| crystal | system | theory | remark | closest bonding distance of adsorbate Br to surface Hf [Å] | closest H···F hydrogen-bonding contact, adsorbate Br-H as donor [Å] | largest change in bromine-hydrogen bond length on adsorption [Å] |
|---|---|---|---|---|---|---|
| HBr on an a-HfO2 slab with a surface density of 6.7 F per nm² | coverage 0.84 × 10¹⁴ cm⁻², molecular state | r²SCAN+rVV10 | one small patch, and a learned potential made the glass; the surface is metastable, as it has a lower form; at best metastable, as a reacted form is lower in r2SCAN+rVV10; a bond of the surface opens | 2.82 | 1.30 | 0.148 |